Crystal & Space group & Method & Bandgap pressure coefficient α$_{P}$ [meV/GPa] & Calculated band-gap deformation potential dE_g/d ln V [eV] & Calculated dE_g^dir/d ln V [eV] & Hydrostatic bulk modulus [GPa] \\
\hline
Ga4 O8 Sn1 & C2/m & DFT (r2SCAN) & 49.9 & -7.83 & -7.88 & 157 \\